Computed values

| formula | case | functional | remark | result |
|---|---|---|---|---|
| SiHF(ads) → SiH(ads) + F(ads) on the Pt(111) surface | - | harmonic transition-state theory on r2SCAN+rVV10//rev-vdW-DF2 | the same calculation in rev-vdW-DF2 missed its lab check on barriers; the saddle has no imaginary mode on a rigid slab | log10 of the forward rate constant in s⁻¹ (200 °C) -5.1; log10 of the forward rate constant in s⁻¹ (300 °C) -2.0; log10 of the forward rate constant in s⁻¹ (400 °C) 0.1; log10 of the backward rate constant in s⁻¹ (300 °C, per site at unit coverages) 11.1 |
| dissociation of adsorbed TiBr2 into adsorbed TiBr and Br on Si/Ti-terminated C54 TiSi2(131) (a < b < c setting) | - | harmonic transition-state theory on RPBE//rev-vdW-DF2 | the saddle has no imaginary mode on a rigid slab | log10 of the forward rate constant in s⁻¹ (200 °C) 2.3; log10 of the forward rate constant in s⁻¹ (300 °C) 4.1; log10 of the forward rate constant in s⁻¹ (400 °C) 5.4; log10 of the backward rate constant in s⁻¹ (300 °C, per site at unit coverages) 10.0 |
| surface reaction Al(CH3)3Br* → Al(CH3)2Br* + CH3* over Al-terminated D0_23-ZrAl3(110) | - | harmonic transition-state theory on optB88-vdW//rev-vdW-DF2 | the same calculation in rev-vdW-DF2 missed its lab check on barriers; further bonds break past the saddle | log10 of the forward rate constant in s⁻¹ (200 °C) 8.5; log10 of the forward rate constant in s⁻¹ (300 °C) 9.1; log10 of the forward rate constant in s⁻¹ (400 °C) 9.6; log10 of the backward rate constant in s⁻¹ (300 °C, per site at unit coverages) 5.6 |
| cleavage of hydrogen from surface-bound AlHI, with AlI and H both staying adsorbed, on NiAl(100) terminated by aluminum | - | harmonic transition-state theory on r2SCAN+rVV10//rev-vdW-DF2 | the same calculation in rev-vdW-DF2 missed its lab check on barriers | log10 of the forward rate constant in s⁻¹ (200 °C) 8.7; log10 of the forward rate constant in s⁻¹ (300 °C) 9.5; log10 of the forward rate constant in s⁻¹ (400 °C) 10.1; log10 of the backward rate constant in s⁻¹ (300 °C, per site at unit coverages) 7.0 |
| reaction Mo(PhEt)2* → Mo(PhEt)* + PhEt* on Mo(110) precovered with 1.1 PhEt per nm² | 1.75 nm² cell, PhEt: ethylbenzene | harmonic transition-state theory on rev-vdW-DF2 | this method missed its lab check on clean surfaces' barriers; only an estimate, as no saddle converged; may be too fast, as any rise to the separated fragments isn't counted | log10 of the forward rate constant in s⁻¹ (200 °C) 1.3; log10 of the forward rate constant in s⁻¹ (300 °C) 3.1; log10 of the forward rate constant in s⁻¹ (400 °C) 4.4 |
| the reaction cyclo[CCH(O)CH2CH2CHCHCH2CH2]* → cyclo[CCH(O)CH2CH2CCHCH2CH2]* + H* on Rh(100) | - | harmonic transition-state theory on optB88-vdW//rev-vdW-DF2 | the same calculation in rev-vdW-DF2 missed its lab check on barriers | log10 of the forward rate constant in s⁻¹ (200 °C) 10.7; log10 of the forward rate constant in s⁻¹ (300 °C) 11.1; log10 of the forward rate constant in s⁻¹ (400 °C) 11.4; log10 of the backward rate constant in s⁻¹ (300 °C, per site at unit coverages) 7.6 |
| Co(CH2CHCH2)(CO)3* → Co(CO)3* + CH2CHCH2* on the (100) face of CoSi, Co/Si-terminated, with 2.6 N(CH3)2 nm⁻² preadsorbed | lateral cell area: 1.56 nm² | harmonic transition-state theory on r2SCAN+rVV10//rev-vdW-DF2 | the same calculation in rev-vdW-DF2 missed its lab check on clean surfaces' barriers; an adsorbed state may be short-lived; the path may rise further; only an estimate, as no saddle converged; the slab's lower magnetic state isn't used; may be too fast, as any rise to the separated fragments isn't counted; further bonds break past the saddle | log10 of the forward rate constant in s⁻¹ (200 °C) 6.8; log10 of the forward rate constant in s⁻¹ (300 °C) 8.0; log10 of the forward rate constant in s⁻¹ (400 °C) 8.8 |
| reaction AlH3(N(CH3)3)* → AlH2(N(CH3)3)* + H* on Al/Cu-terminated θ-CuAl2(101) | - | harmonic transition-state theory on rev-vdW-DF2 | this method missed its lab check on barriers; a bond is so stretched that an adsorbate may be little more than its pieces; the path may not begin at the reactant's pose; it probably has a faster way to split | log10 of the forward rate constant in s⁻¹ (200 °C) 11.0; log10 of the forward rate constant in s⁻¹ (300 °C) 11.4; log10 of the forward rate constant in s⁻¹ (400 °C) 11.6 |